DFT-PBE run on hexagonal ordered Hf0.5Ti0.5N in P-6m2, no. 187 finished: density of states within about 0.2 eV of the Fermi level = 0.276 states/eV per atom, mean Fermi velocity = 4.834 10⁵ m/s, shear modulus (Hill average) = 148.5 GPa, Young's modulus (Hill average) = 374.4 GPa, elastic constant C11 = 513.4 GPa, elastic constant C12 = 147.8 GPa